Computed values

According to SOGGA, Nb$_{2}$H (C222) has a bulk modulus of 192 GPa.
According to MACE-MPA-0 (machine-learned potential), Pb$_{2}$SnSSe$_{2}$ (P$\bar{3}$m1) has a bulk modulus of 46 GPa.
At the PET-OMAD-S (machine-learned potential) level, marcasite iron ditelluride shows a bulk modulus of 103 GPa.
At the PET-OMat-S (machine-learned potential) level, HfZrCN (Pmm2) shows a bulk modulus of 229 GPa.